When the gas-phase protolysis MoF6 + PH3 → Mo(PH2)F5 + HF is calculated with transition-state theory with Eckart tunneling on ωB97M-V//ωB97X-D3(BJ) (remark: this method missed its lab check on rates), the log10(k∞/k_coll) at 100 °C is -22.1, the log10(k∞/k_coll) at 200 °C is -18.3, the log10(k∞/k_coll) at 300 °C is -15.8 and the log10(k∞/k_coll) at 400 °C is -13.9.
When the gas-phase silylation PtCl2(CO)2 + Si2Cl6 → Pt(SiCl3)Cl(CO)2 + SiCl4 is calculated with transition-state theory with Eckart tunneling on ωB97M-V//ωB97X-D3(BJ) (remark: not checked against measurements), the log10(k∞/k_coll) at 100 °C is -32.7, the log10(k∞/k_coll) at 200 °C is -27.2, the log10(k∞/k_coll) at 300 °C is -23.5 and the log10(k∞/k_coll) at 400 °C is -21.0.
We ran transition-state theory with Eckart tunneling on ωB97M-V//ωB97X-D3(BJ) on the vapor-phase ligand metathesis of WH2Cl4 with SiH4 giving WH3Cl3 and SiH3Cl (remark: not checked against measurements; a lower saddle may exist) and found that its log10(k∞/k_coll) at 100 °C is -8.7, its log10(k∞/k_coll) at 200 °C is -7.9, its log10(k∞/k_coll) at 300 °C is -7.3 and its log10(k∞/k_coll) at 400 °C is -6.9.
When HfFI3 + HF → HfF2I2 + HI (gas-phase protonolysis) is calculated with transition-state theory with Eckart tunneling on ωB97M-V//ωB97X-D3(BJ) (remark: this method missed its lab check on rates), the log10(k∞/k_coll) at 100 °C is -3.5, the log10(k∞/k_coll) at 200 °C is -3.5, the log10(k∞/k_coll) at 300 °C is -3.5 and the log10(k∞/k_coll) at 400 °C is -3.4.